Computed values

r2SCAN-D4//ωB97X-D3(BJ) gives gaseous CH2 (name: methylene) (remark: the singlet is spin-contaminated, so the true gap may differ much) an electronic energy of the singlet relative to the triplet of 0.37 eV.